Formula	Space group	System	Functional	Result	experiment
(100)-oriented Rb2CdO2 surface	Pbcn	-	r2SCAN+rVV10	surface energy 0.45 J/m²	-
MgCdZnAs2	P4_2/nmc	-	r2SCAN meta-GGA	binding energy of a hydrogen-like donor 0.7 meV; orbital radius of a hydrogen-like donor 328.9 Å; static permittivity that screens a point charge 32.7	-
Ta9S5	Aem2	-	r2SCAN meta-GGA	elongation of the equilibrium shape 1.75; flatness of the equilibrium shape 5.4; share of the equilibrium shape on its main form of face 78 %; mean surface energy of the equilibrium shape 0.42 J/m²; formation energy of a 5 nm particle -0.646 eV per atom; sphericity of the equilibrium shape 0.51	-
(112)-oriented FeCoAl2 surface	I4/mmm	-	r2SCAN meta-GGA	work function 4.57 eV	-
TaWMoRe	F-43m	-	r2SCAN meta-GGA	bulk modulus 296 GPa	-
Ta10PdAu9N8	Pmm2	(010) surface, slab: large	RPBE	adsorption energy of H by RPBE -0.27 eV; adsorption energy of OH by RPBE 1.00 eV; adsorption energy of H less that of OH by RPBE -1.27 eV	-
KNaBaCu4O8	Pmmn	-	r2SCAN+U	formation energy -1.24 eV per atom	-
Li7Hf14N18	P-3	-	r2SCAN meta-GGA	formation energy -1.59 eV per atom	-
cubic NiO	-	-	r2SCAN+U	bulk modulus 213 GPa	bulk modulus = 195 GPa (bunsenite, adiabatic, compression data refitted with Birch-Murnaghan equation)
Y2Pt2O7	Fd-3m	Ca on Y's site	the study of a defect (r2SCAN+rVV10, against HSE06's band edges, with one trapped carrier's self-interaction removed)	defect's formation energy in mid-gap, under the growth that favours it -0.05 eV	-
Na3SbO4	P2/c	-	r2SCAN+rVV10	density 4.42 g/cm³; energy above competing phases -104 meV/atom; cohesive energy 4.07 eV/atom	-
Co4Be3Ge	Im-3m	-	r2SCAN meta-GGA	volume 9.3 Å³ per atom	-